crystal & symmetry & system & method & remark & log10 of the solubility in I atoms per host atom (100 °C) & log10 of the solubility in I atoms per host atom (400 °C) & log10 of the solubility in I atoms per host atom (800 °C) \\
\hline
IrSi (iridium monosilicide) & Pnma, No. 62 & I_i, I takes a site of Si and pushes that atom out, under 1 bar of I2, if no compound forms & DFT-r2SCAN & not checked against measurements; the lowest interstitial has a host atom off its site, which may take a high barrier to reach; the small cell strains the interstitial, raising its energy & -84.4 & -48.9 & -32.4 \\
RhAl (rhodium aluminide) & Pm-3m, No. 221 & I_i, under 1 bar each of HI and H2, if no compound forms & r2SCAN+rVV10 on rescaled r2SCAN geometries & not checked against measurements; the small cell strains the interstitial, raising its energy & -175.2 & -99.4 & -64.1 \\
TiAlN2 & I4_1/amd, No. 141 & I_i, I takes a site of N and pushes that atom out, under 1 bar of I2, if no compound forms & PBEsol on rescaled r2SCAN geometries & not checked against measurements; the small cell strains the interstitial, raising its energy & -187.8 & -106.4 & -68.5 \\
NiAl & Pm-3m & interstitial I, I takes a site of Al and pushes that atom out, under 1 bar each of HI and H2, if no compound forms & PBEsol on rescaled r2SCAN geometries & not checked against measurements; the lowest interstitial has a host atom off its site, which may take a high barrier to reach; the small cell strains the interstitial, raising its energy & -124.9 & -70.8 & -45.7 \\